| Formula | Space group | Case | Theory | Remark | Result |
|---|---|---|---|---|---|
| MgHf4Zr5 | P4/mmm, no. 123 | - | LDA | doubtful: it includes the strain energy of another functional's geometry | ΔEf 0.07 eV per atom |
| Mg2Cd3Te5(100) surface | C2, no. 5 | 5.1 Å slab | HSE06 | - | VBM depth below vacuum 6.14 eV |
| Cd3B2O6 | P-1, no. 2 | neutral oxygen-site vacancy (VO) (site 3 of 6), calculated in a cell of 44 atoms | DD-r2SCANH | - | calculated maximum gap around the Fermi energy 3.526 eV; calculated energy of the lowest unoccupied state relative to the highest occupied state 3.526 eV |
| ScPd7Ga2 | I4/mmm | (100) surface, 8.0 Å film | HSE06 | doubtful: it includes the strain energy of another functional's geometry | specific surface energy 1.48 J/m2 |
| CrGaAl2 | I4/mmm, no. 139 | antimony incorporated on the chromium sublattice (SbCr), on 1 of 8 sublattice sites | r2SCAN | - | lattice constant a 3.883 Å; cell parameter along the c axis 8.141 Å; mean distance between the dopant and its 12 nearest neighbours 2.917 Å; change in average atomic volume 4.913 % |
| Ir2CoZn(11-20) surface | R3m, no. 160 | 6.7 Å slab | HSE06 | - | average DOS within approximately ±0.2 eV of the Fermi level 0.309 states/eV per atom; spin polarization ratio near the Fermi energy 18.19 %; maximum site-projected spin moment 2.348 Bohr magnetons |
| orthorhombic Bi2SiO5 | Cmc21, no. 36 | gallium incorporated on the silicon sublattice (GaSi), on 1 of 4 sublattice sites | HSE06 | - | lattice constant a 15.38 Å; lattice parameter b 5.538 Å; cell parameter along the c axis 5.466 Å; mean distance between the dopant and its 4 nearest neighbours 1.834 Å; change in average atomic volume 3.291 % |
| HfTiMoCo(110) surface | F-43m, no. 216 | 6.6 Å slab | LDA | - | average DOS within approximately ±0.2 eV of the Fermi level 1.344 states/eV per atom |
| AuCu2 | P63/mmc, no. 194 | silver incorporated on the gold sublattice (AgAu), x_Ag = 8.33% | r2SCAN+SOC | - | average DOS within approximately ±0.4 eV of the Fermi level 0.308 states/eV per atom |
| WRuGe2(110) surface | Fm-3m, no. 225 | 8.6 Å slab | HSEsol+SOC | doubtful: it includes the strain energy of another functional's geometry | specific surface energy 1.28 J/m2 |
| Pd3S2(10-11) surface | R32, no. 155 | 4.4 Å slab | r2SCAN+SOC | - | average DOS within approximately ±0.2 eV of the Fermi level 0.463 states/eV per atom |
| RuIr3(11-20) surface | R-3m, no. 166 | 4.0 Å slab | TM | doubtful: it includes the strain energy of another functional's geometry | specific surface energy 3.54 J/m2 |
| HfTa3V4C8 | Pm | - | r2SCAN | - | average DOS within approximately ±0.4 eV of the Fermi level 0.413 states/eV per atom |
| Hf2MoN3 | P-6m2, no. 187 | neutral hafnium-on-molybdenum antisite (HfMo), calculated in a cell of 48 atoms | PBEsol | - | average DOS within approximately ±0.4 eV of the Fermi level 0.483 states/eV per atom |
| Sc3SiSe2 | C2/c, no. 15 | - | PBEsol | - | lowest zone-center optical phonon frequency (negative if imaginary) 105.8 1/cm |
| CdSn4Te5 | I4/m | (100) surface, 14.8 Å film | MS1 | doubtful: it includes the strain energy of another functional's geometry | specific surface energy 0.25 J/m2 |
| HfTiGe2O8 | Imm2 | - | r2SCAN | - | ΔEf -2.67 eV per atom |
| LaAuGa2 | R-3m, no. 166 | neutral gallium-on-gold antisite (GaAu), calculated in a cell of 32 atoms | HSE06 | - | average DOS within approximately ±0.4 eV of the Fermi level 0.369 states/eV per atom |
| Pd2Ni2SnGe | P-1, no. 2 | - | PBEsol | - | polycrystalline longitudinal sound velocity 4.532 km/s; aggregate shear-wave velocity VS 1.784 km/s; ΘD (elastic) 247.0 K |
| Pb7SnS6Se2 | P-1, no. 2 | bismuth incorporated on the lead sublattice (BiPb) (next to 5 S and 1 Se), on 1 of 14 sublattice sites | r2SCAN | - | lattice constant a 4.264 Å; lattice parameter b 7.367 Å; cell parameter along the c axis 14.72 Å; mean distance between the dopant and its 6 nearest neighbours 2.893 Å; change in average atomic volume 0.407 % |
| IrIn(100) surface | C2/m, no. 12 | 12.0 Å slab | HSE06 | - | calculated energy gap 0.00 eV |
| CuCdAlS3 | Cm, no. 8 | neutral sulfur-site vacancy (VS) (next to 1 Al, 2 Cd and 1 Cu), calculated in a cell of 36 atoms | HSE06 | - | calculated maximum gap around the Fermi energy 1.765 eV; calculated energy of the lowest unoccupied state relative to the highest occupied state 1.765 eV |
| V5CoPt4 | P4/mmm, no. 123 | - | PBEsol | - | incompressibility 266 GPa |
| CuNbO3 | P-1, no. 2 | - | BEEF-vdW | - | me* 1.42 m0 |
| Zr2PtSi2 | P4/mbm | - | PET-OMat-S (machine-learned potential) | - | V/N 17.0 A^3/atom |
| Mg3Au2Zn | P4/mmm | (110) surface, 11.7 Å film | LDA | - | average DOS within approximately ±0.2 eV of the Fermi level 0.333 states/eV per atom |
| Mo9NiSi6 | C2, no. 5 | neutral silicon-site vacancy (VSi) (next to 9 Mo and 1 Ni), calculated in a cell of 32 atoms | r2SCAN | - | mean radial displacement of the defect's first coordination shell (positive outward) -0.036 Å; largest displacement of a host atom 0.261 Å |
| Tb2O2Te | I4/mmm, no. 139 | - | r2SCAN-L | doubtful: so small a gap may close between the k-points | calculated energy gap 0.03 eV |
| BaCu2GeS3Se | P1 | neutral Se vacancy, 32-atom cell, from the pure elements | HSE06 | doubtful: it includes the strain energy of another functional's geometry | formation energy E_f 1.61 eV |
| B1 CdO | - | nitrogen incorporated on the oxygen sublattice (NO), on 1 of 16 sublattice sites | r2SCAN | - | lattice constant a 4.726 Å; mean distance between the dopant and its 6 nearest neighbours 2.345 Å; change in average atomic volume 0.070 % |
| BaSrZnAl | R3m, no. 160 | neutral interstitial oxygen (O_i), vs. pure elements, 28 atoms/cell | SevenNet-0 (machine-learned potential) | - | formation energy E_f -4.77 eV |
| W3Co2Al3 | P-62m, no. 189 | - | EAM (force field) | - | V/N 16.0 A^3/atom |